Calculations on Al1 Cd2 Pt4 Zn1 (space group Fmm2, orthorhombic) with HSE yield a mean atomic volume of 16 Å³/atom.
Calculations on Ba4 Br5 Sb1 (space group C2/m, monoclinic) with r²SCAN yield a mean atomic volume of 41 Å³/atom.
Calculations on Ag1 Cu1 Ga2 Se4 (space group I-4, tetragonal) with LDA+U yield a mean atomic volume of 22 Å³/atom.
Calculations on Ge4 Se3 Te1 (space group Pm-3m, cubic) with rev-vdW-DF2 yield a mean atomic volume of 23 Å³/atom.
Calculations on HfPdNiAl (space group P-3m1) with r²SCAN yield a mean atomic volume of 16 Å³/atom.
Calculations on Nb5 Pd1 Ta2 (space group I4/mmm, tetragonal) with r²SCAN yield a mean atomic volume of 17 Å³/atom.
Calculations on Al2 Ge1 Ni4 Si5 (space group P1, triclinic) with HSE yield a mean atomic volume of 13 Å³/atom.
With GGA-PBEsol, we obtain for Al4 In1 P2 Sb3 (space group Cm, monoclinic) a mean atomic volume of 26 Å³/atom.